DFT-PBEsol predicts that orthorhombic Cd2 H6 Hg1 (Immm, orthorhombic) has a density of states within about 0.2 eV of the Fermi level of 0.168 states/eV per atom.